First-principles data

an In vacancy with added 2 H near the interface of amorphous HfO2 on amorphous In2O3, 3.0 Å into the amorphous In2O3 from interface 1
functional: hybrid DFT (HSE06)
remark: one site in one model; a broken-symmetry spin state; this method missed its lab check
isotropic O-17 hyperfine coupling constant of the atom with the largest spin density, charge state +4: -78.2 MHz

O_i near the a-La2O3/a-SiO2 interface, 3.2 Å into the amorphous La2O3 from interface 1, bonded to 4 La + 1 O at charge +2, bonded to 4 La at charge -2
functional: hybrid DFT (HSE06)
remark: one site in one model; its depth differs with its charge; this method missed its lab check
isotropic O-17 hyperfine coupling constant of the atom with the largest spin density, charge state -1: -51.6 MHz

C_O with added F near the a-SiO2/a-InGaZnO4 interface, 5.4 Å into the amorphous InGaZnO4 from interface 1
functional: hybrid DFT (HSE06)
remark: one site in one model; this method missed its lab check
isotropic O-17 hyperfine coupling constant of the atom with the largest spin density, charge state +4: -41.0 MHz

oxygen interstitial near the interface between orthorhombic Hf0.5Zr0.5O2(100) and amorphous Al2O3, 4.1 Å into the amorphous Al2O3 from interface 1, bonded to 3 Al at charge 0, bonded to 3 Al at charge -2
functional: hybrid DFT (HSE06)
remark: one site in one model; its depth differs with its charge; this method missed its lab check
isotropic O-17 hyperfine coupling constant of the atom with the largest spin density, charge state -1: -76.6 MHz

In on Hf's site near the interface of amorphous HfO2 on amorphous InGaZnO4, 5.7 Å into the amorphous HfO2 from interface 1, at a site bonded to 7 O
functional: hybrid DFT (HSE06)
remark: one site in one model; this method missed its lab check
isotropic O-17 hyperfine coupling constant of the atom with the largest spin density, charge state 0: -43.8 MHz

regular O atom (as a self-trapping site) near the interface of amorphous HfO2 on amorphous SiO2, 4.6 Å into the amorphous HfO2 from interface 2, at a site bonded to 2 Hf
functional: hybrid DFT (HSE06)
remark: one site in one model; the defect moves or rebonds away from this site; this method missed its lab check
isotropic O-17 hyperfine coupling constant of the atom with the largest spin density, charge state +3: -49.7 MHz